We ran PBEsol+D3(BJ) on Zn2Hg3CdTe6 [#156] (remark: doubtful: it includes the strain energy of another functional's geometry) and found that its E_f is -0.15 eV/atom. We ran HSE on Ga3SbN3As [#156] and found that its E_f is -0.25 eV/atom. We ran WC on ordered NaBeAs0.25P0.75 [#107] (at 9 GPa) and found that its calculated bandgap is 1.46 eV. When Zn4Mg3O7 [#160] is calculated with r²SCAN (remark: without LO-TO splitting), the highest phonon wavenumber at q = 0 (without LO–TO splitting) is 671 cm^-1.